Crystal; Space group; System; Functional; Remark; Result
rhombohedral ScCd2BiO6; R3, no. 146; -; PBEsol; doubtful; "mean electronic dielectric constant ε∞ 5.830; directionally averaged long-wavelength refractive index 2.414"
tetragonal CuGaCl4; I-4, no. 82; -1% biaxial strain in the (001) plane; MACE-MPA-0 (machine-learned potential); doubtful: it relaxed to a cell whose proportions differ from the given one's by over 8%; "E(ε) − E(0) 0.131 meV/atom; average of the two in-plane principal stresses (tension taken as positive) -0.073 GPa"